First-principles data

## gaseous MgCp(NCO), name: (cyclopentadienyl)(isocyanato)magnesium
ωB97M-V//ωB97X-D3(BJ) results
contribution of carbon 2p atomic orbitals to the molecular orbital that loses an electron on vertical ionization: 94 %
root-mean-square radius of the orbital emptied on vertical ionisation: 1.9 Å

## SiBr adsorbed on the Si-terminated (112) surface of tetragonal WSi2
optB88-vdW//rev-vdW-DF2 results
remark: the same calculation in rev-vdW-DF2 missed its lab check
ΔE_f (vs. SiH4(g), HBr(g), H2(g)): -1.15 eV